First-principles data

- tetragonal Mn1 N2 Pd1 (I$\bar{4}$2d, no. 122), -2.4% [100] uniaxial strain: r²SCAN density of states within about 0.2 eV of the Fermi energy 0.730 states/eV per atom, energy relative to the unstrained structure 0.605 meV per atom, axial stress under uniaxial loading (tensile positive) -1.695 GPa
- Mg6PbO8 (Fm-3m): LDA (VWN) calculated band-gap energy 2.32 eV
- C14 Laves phase TiCr$_{2}$: HSE density of states within about 0.4 eV of the Fermi energy 0.441 states/eV per atom
- monoclinic ordered Mo$_{0.75}$W$_{0.25}$O$_{3}$ (Cm, no. 8), (001)-plane biaxial strain: +1%: r²SCAN+rVV10 (remark: doubtful) CBM effective mass 1.05 mₑ